Calculated properties

Task: estimate the r²SCAN+rVV10 result for HfO₂ with the monoclinic P21/c structure and 6.25% cationic substitution by Si (in-plane lattice fixed to the polar phase's (001) plane at +1% biaxial strain, most stable orientation of this phase, one Hf₃₀Si₂O₆₄ special quasirandom structure).
Answer: mean Born effective charge on Si atoms 4.10 e, mean Born effective charge on Hf atoms 5.12 e and mean Born effective charge on O atoms -2.53 e

Task: estimate the r²SCAN+rVV10 result for tetragonal (P42/nmc) Hf₀.₅Zr₀.₅O₂ doped with 9.38 at.% Si (cation basis) (zero stress, one Zr₁₅Hf₁₄Si₃O₆₄ special quasirandom structure (SQS)) (remark: the tetragonal cell is distorted, and is tetragonal only on average; the cell is held, and may deform if free).
Answer: mean Born effective charge on Si atoms 3.93 e, mean Born effective charge on Hf atoms 5.25 e, mean Born effective charge on Zr atoms 5.34 e and mean Born effective charge on O atoms -2.58 e

Task: estimate the r²SCAN+rVV10 result for Si-doped t-HfO₂ (P42/nmc) at 12.5% of cation sites, with dopants filling successive neighbouring cation planes perpendicular to the polar-phase b axis (Hf₂₈Si₄O₆₄ supercell, zero stress).
Answer: mean Born effective charge on Si atoms 3.90 e, mean Born effective charge on Hf atoms 5.23 e and mean Born effective charge on O atoms -2.53 e

Task: estimate the r²SCAN+rVV10 result for Pca2₁ ZrO₂ with 6.25% Si on the cation sites ((001) film, biaxial strain ε = -2%, one quasi-random cation arrangement in a Zr₃₀Si₂O₆₄ cell).
Answer: mean Born effective charge on Si atoms 4.18 e, mean Born effective charge on Zr atoms 5.35 e and mean Born effective charge on O atoms -2.64 e